DFT results

Li₆AsBi (P6̄m2, No. 187) | TASK | conduction-band effective mass 0.30 m0
BaCaLa₂O₅ (Immm, No. 71) | OFR2 | conduction-band effective mass 0.78 m0
HfP2O6F2 (P-3m1) | PBEsol (remark: doubtful) | conduction-band effective mass 0.93 m0
Hg2Cd2SeTe3 (Fmm2) | r2SCAN (remark: doubtful: the gap is so narrow that the bands may be inverted) | conduction-band effective mass 0.02 m0
GeSbSe3 (R-3) | HSE06+D3(BJ) | conduction-band effective mass 0.11 m0
strontium arsenide (P3̄m1, No. 164) | PBEsol | conduction-band effective mass 0.42 m0
Pb₃Zn₂Se₂Te₃ (Cm, No. 8) | TASK | conduction-band effective mass 0.27 m0
InSi₂HS (P3m1, No. 156) | TASK | conduction-band effective mass 0.34 m0
MgZnSe2 (P3m1) | mTASK | conduction-band effective mass 0.21 m0
GaAl₃B₂P₆ (P3m1, No. 156) | r2SCAN | conduction-band effective mass 0.28 m0
AuAl₃As₂Se₂ (P4̄m2, No. 115) | PBEsol | conduction-band effective mass 0.08 m0
HgZnS₂ (Pna2₁, No. 33) | r2SCAN | conduction-band effective mass 0.12 m0
KRbGeAs₂ (Ima2, No. 46) | SCAN+rVV10 (remark: doubtful) | conduction-band effective mass 1.04 m0
Li₂CaTiO₄ (I4̄2m, No. 121) | PBEsol+D3(BJ) | conduction-band effective mass 3.32 m0
OsPSb (Pmn2₁, No. 31) | r2SCAN | conduction-band effective mass 0.63 m0
CdZn₅S₅Se (P3m1, No. 156) | HSEsol | conduction-band effective mass 0.19 m0